Calculated properties

When Y5IrCu4 (P4/mmm) is calculated with r2SCAN, the calculated band gap with spin-orbit coupling is 0.00 eV. We ran r2SCAN on CuMgPuSe3 (P21/m) and found that its mean Bader basin volume (Cu) is 12.7 Å³, its mean Bader basin volume (Mg) is 6.1 Å³, its mean Bader basin volume (Pu) is 21.3 Å³ and its mean Bader basin volume (Se) is 31.0 Å³. When Ba2InBiO (P21/m) is calculated with r²SCAN+rVV10, the shear modulus is 17.8 GPa, the Young's modulus is 45.5 GPa, the Poisson ratio is 0.28, the density is 6.22 g/cm³, the hydrostatic bulk modulus is 33.2 GPa and the universal anisotropy index is 1.2. When RhPdZn4 (C2/m) is calculated with r2SCAN, the interband ε2 (0.5 eV) is 40, the interband ε2 (0.75 eV) is 24, the interband ε2 (1 eV) is 22, the interband ε2 (1.25 eV) is 17, the interband ε2 (1.5 eV) is 14 and the interband ε2 (2 eV) is 13. When La7OsCl12 (R-3) is calculated with r²SCAN+rVV10, the electrons per atom (filled shells, Cl 3p) is 5.4 and the band centre from the valence band top (filled shells, Cl 3p) is -5.79 eV. We ran r2SCAN on Zn5Bi (P6/mmm) and found that its plasma frequency is 8.11 eV, its rms Fermi velocity is 11.9 ×10⁵ m/s, its resistivity times mean free path is 9.44 ×10⁻¹⁶ Ω m², its lowest plasma frequency is 7.39 eV, its highest plasma frequency is 8.45 eV and its resistivity times mean free path along best axis is 8.73 ×10⁻¹⁶ Ω m². We ran r2SCAN on MgCuAs (P63mc) and found that its mean Bader basin volume (Mg) is 6.0 Å³, its mean Bader basin volume (Cu) is 15.9 Å³ and its mean Bader basin volume (As) is 27.1 Å³. We ran r2SCAN on CsPaWO6 (Imma) and found that its electron density of states mass is 1.7 m_e, its effective density of conduction states at 300 K is 5.4e+19 per cm³, its distance to the next conduction band is 0.07 eV, its hole mass is 3.9 m_e, its hole density of states mass is 7.6 m_e and its effective density of valence states at 300 K is 5.3e+20 per cm³.